With PET-OMat-S (machine-learned potential), we obtain for the (100) surface of Pt2GeSi (Pmma) (9.8 Å film) a surface energy σ of 0.5 J m-2. Calculations on the monoclinic Cr3Te4(001) surface (18.4 Å film) with PET-OMat-S (machine-learned potential) yield a surface energy σ of 0.8 J m-2. With DFT (r2SCAN), we obtain for the (001) surface of rock-salt TiN (Fm-3m) (8.5 Å film) a surface energy σ of 1.5 J m-2. With PET-OMat-S (machine-learned potential), we obtain for the (001) surface of ZnBi (Pbca) (12.3 Å film) a surface energy σ of 0.1 J m-2.